Computed values

formula; case; functional; remark; thermodynamic energy threshold E_thr at 0 K [eV]
dissociative electron attachment to gas-phase SnOCl2 yielding O⁻ and SnCl2; -; PBE0-D3(BJ)//ωB97X-D3(BJ); not checked against measurements; 0.81
gas-phase dissociative electron attachment e⁻ + HfCpMe → HfMe + Cp⁻; -; r²SCAN-D4//ωB97X-D3(BJ); not checked against measurements; 2.67
the gas-phase dissociative electron attachment e⁻ + GaBrI → GaI⁻ + Br; -; B2GP-PLYP-D3(BJ)//ωB97X-D3(BJ); not checked against measurements; 1.22
gas-phase dissociative ionization e⁻ + Mg(OH)(OMe) → Mg(OMe)⁺ + OH + 2 e⁻; -; ωB97M-V//ωB97X-D3(BJ); not checked against measurements; 11.96
e + ClO → O+ + Cl- + e (ion-pair production, gas phase); -; B2GP-PLYP-D3(BJ)//ωB97X-D3(BJ); not checked against measurements; 12.66
gas-phase ion-pair formation e⁻ + C5Me5H → C5Me5⁺ + H⁻ + e⁻; parent molecule: pentamethylcyclopentadiene; ωB97M-V//ωB97X-D3(BJ); not checked against measurements; 9.36
dissociative electron attachment to gas-phase CF3NO yielding O⁻ and CF3N; parent molecule: trifluoronitrosomethane; PBE0-D3(BJ)//ωB97X-D3(BJ); not checked against measurements; 3.49
dissociative electron attachment to gas-phase MnH2 yielding H⁻ and MnH; -; CCSD(T)//ωB97X-D3(BJ); "not checked against measurements; a ground state's spin is unsure"; 2.27
the gas-phase dissociative ionization e⁻ + Mo(C2H4)(CO) → Mo(C2H4)⁺ + CO + 2 e⁻; -; CCSD(T)//ωB97X-D3(BJ); "not checked against measurements; a ground state's spin is unsure"; 7.55
the gas-phase dissociative ionization e⁻ + HfCl3(OtBu) → HfCl2(OtBu) + Cl⁺ + 2 e⁻; -; ωB97M-V//ωB97X-D3(BJ); not checked against measurements; 18.31
ion-pair production in the gas phase (e + InClBr2 → InClBr⁺ + Br⁻ + e); -; CCSD(T)//ωB97X-D3(BJ); not checked against measurements; 7.87
ion-pair production in the gas phase (e + InHF → InH⁺ + F⁻ + e); -; PBE0-D3(BJ)//ωB97X-D3(BJ); not checked against measurements; 8.26
gas-phase ion-pair formation e⁻ + TeMe(SH) → Te(SH)⁻ + CH3⁺ + e⁻; -; CCSD(T)//ωB97X-D3(BJ); not checked against measurements; 9.94
gas-phase dissociative ionization e⁻ + Si(O)MeF → Si(O)Me⁺ + F + 2 e⁻; -; PBE0-D3(BJ)//ωB97X-D3(BJ); not checked against measurements; 14.46
gas-phase dissociative ionization e⁻ + SiMe3Br → SiMe2Br⁺ + CH3 + 2 e⁻; -; r²SCAN-D4//ωB97X-D3(BJ); not checked against measurements; 10.37
gas-phase ion-pair formation e⁻ + AlCl(NMe2)2 → AlCl(NMe2)⁺ + NMe2⁻ + e⁻; -; ωB97M-V//ωB97X-D3(BJ); not checked against measurements; 10.49